When the (110) surface of InSc4N5 (I4/mmm) (4.5 Å film) is calculated with PBEsol, the electron affinity is 2.66 eV.
We ran revPBE on the (11-20) surface of AlBAsSb (R3m) (3.9 Å film) and found that its electron affinity is 3.89 eV.
When a two-dimensional crystal of tin monoxide (SnO) (Pmn21) (2 layers) is calculated with PBE+D3(BJ), the electron affinity is 3.12 eV. Experimentally, SnO (P4/nmm) has an electron affinity of 3.8 eV (printed film about 4 nm thick, UPS).
We ran HSE06 on the (11-20) surface of Cd2HgS2Se (P3m1) (6.3 Å film) and found that its electron affinity is 3.92 eV.
When the (100) surface of Zn5S2Se2Te (Imm2) (4.0 Å film) is calculated with PBEsol, the electron affinity is 3.33 eV.
We ran PBE0@PBE on the (010) surface of HfZrO4 (P21/m) (5.4 Å film) and found that its electron affinity is 1.25 eV.
We ran PBE+D4 on a two-dimensional crystal of CdSbSe3 (C2/m) (1 layer) and found that its electron affinity is 4.80 eV.
We ran PBE+D3(BJ) on a sheet of BiTeCl (P63mc) (1 layer) (remark: doubtful) and found that its electron affinity is 3.95 eV.